compound	symmetry	system	functional	remark	result
Ga7P3As4	Imm2, #44	-	DD-r²SCANH	-	calculated largest energy gap near the Fermi level 1.946 eV; calculated ε(lowest unoccupied) − ε(highest occupied) 1.946 eV
LiTiNO	Pmmn	neutral O vacancy, 32-atom cell	HSE	doubtful: the moment doesn't fit the electron count, so bands are partly filled on this k-mesh	calculated largest energy gap near the Fermi level 1.322 eV; calculated ε(lowest unoccupied) − ε(highest occupied) 0.000 eV; total magnetic moment per cell 1 μ_B; maximum local spin moment 0.124 μ_B
Bi3O5	P-1	As substituting for Bi (site 1 of 4), 1 in 12	HSE	-	calculated largest energy gap near the Fermi level 2.446 eV; calculated ε(lowest unoccupied) − ε(highest occupied) 2.446 eV
SiTe	-	sheet	HSE	-	calculated largest energy gap near the Fermi level 1.190 eV; calculated ε(lowest unoccupied) − ε(highest occupied) 1.190 eV